Calculated properties

* ordered CdS0.5Se0.5 [R-3m, No. 166], neutral S vacancy, 28-atom cell: DFT (PBE) average outward movement of the atoms coordinating the defect site 0.229 Å, greatest distance moved by any host atom 0.244 Å
* SiO2 [P1, No. 1], neutral O vacancy (site 2 of 8), 24-atom cell: DFT (PBE) average outward movement of the atoms coordinating the defect site -0.238 Å, greatest distance moved by any host atom 0.355 Å
* Sn2Mo2S7Se [Pm], neutral Sn vacancy (next to 6 S), 24-atom cell: PBE+D3(BJ) average outward movement of the atoms coordinating the defect site -0.068 Å, greatest distance moved by any host atom 0.226 Å
* Cs2Na2TeS [P4mm], neutral S vacancy, 24-atom cell: DFT (PBE) average outward movement of the atoms coordinating the defect site 0.066 Å, greatest distance moved by any host atom 0.191 Å
* 2H-CuAlO2 [P63/mmc], neutral Cu-on-Al antisite, 32-atom cell: DFT (PBEsol) average outward movement of the atoms coordinating the defect site 0.080 Å, greatest distance moved by any host atom 0.081 Å
* ordered RuGe0.25Si0.75 [R3, No. 146], neutral Si vacancy, 32-atom cell: DFT (r2SCAN) average outward movement of the atoms coordinating the defect site -0.038 Å, greatest distance moved by any host atom 0.126 Å
* Ti2ZrC3 [P-3m1, No. 164], neutral Zr vacancy, 24-atom cell: DFT (r2SCAN) average outward movement of the atoms coordinating the defect site 0.075 Å, greatest distance moved by any host atom 0.082 Å
* ordered Sn0.25Ge0.75S [Pm, No. 6], neutral Ge-on-Sn antisite, 32-atom cell: rev-vdW-DF2 average outward movement of the atoms coordinating the defect site -0.086 Å, greatest distance moved by any host atom 0.111 Å
* GaInO3 [Cm, No. 8], neutral In vacancy (4-fold site), 30-atom cell: DFT (PBEsol) average outward movement of the atoms coordinating the defect site 0.050 Å, greatest distance moved by any host atom 0.285 Å
* AlGaO3 [P1, No. 1], neutral O vacancy (site 2 of 6), 30-atom cell: DFT (PBE) average outward movement of the atoms coordinating the defect site -0.028 Å, greatest distance moved by any host atom 0.146 Å
* WO3 [Cmcm], neutral W vacancy, 32-atom cell: DFT (r2SCAN) average outward movement of the atoms coordinating the defect site -0.169 Å, greatest distance moved by any host atom 0.762 Å
* 2H-WSe2, neutral W-on-Se antisite, 24-atom cell: r²SCAN+rVV10 average outward movement of the atoms coordinating the defect site -0.155 Å, greatest distance moved by any host atom 0.156 Å